Simulation summary

When one H₂O added to a-In-Ga-O (In:Ga = 1:5), either as a molecule or as 2 OH (mean over sites beside voids) is calculated with DD-PBE0 (remark: a learned potential made the glass; not checked against measurements, and a related check on crystals missed), the energy as two hydroxyls less that as the whole molecule is -0.38 eV.